Simulation summary

Q: What does r²SCAN give for Tb4N2Se3 [C2/m]?
A: The energy of formation is -2.1 eV/atom.

Q: What does r²SCAN give for Ba₃O₇Ru₂ [I4/mmm]?
A: The energy of formation is -2.2 eV/atom.

Q: What does r²SCAN give for BaW2TeO9 [P21]?
A: The energy of formation is -2.3 eV/atom.

Q: What does r2SCAN+U give for BaMn₂NdO₅ [P4/mmm]?
A: The energy of formation is -2.8 eV/atom.